DFT results

[r2SCAN] Ti2AlC (titanium aluminum carbide) (space group P63/mmc, hexagonal), MAX phase, uniaxial tension along [2-1-10], all other stress components relaxed: shortest Al-Al distance (among the unstrained crystal's neighbours, at the highest stress) = 3.13 Å, longest Al-Al distance (among the unstrained crystal's neighbours, at the highest stress) = 3.67 Å, shortest Ti-C distance (among the unstrained crystal's neighbours, at the highest stress) = 2.03 Å, longest Ti-C distance (among the unstrained crystal's neighbours, at the highest stress) = 2.30 Å, shortest Ti-Al distance (among the unstrained crystal's neighbours, at the highest stress) = 2.92 Å, longest Ti-Al distance (among the unstrained crystal's neighbours, at the highest stress) = 2.93 Å